| crystal | space group | functional | binding energy E_b of the lowest-energy direct exciton [eV] | n at 589 nm including e–h interaction |
|---|---|---|---|---|
| RaP₂O₆ | P3̄1m | HSE06+BSE | 0.586 | 1.843 |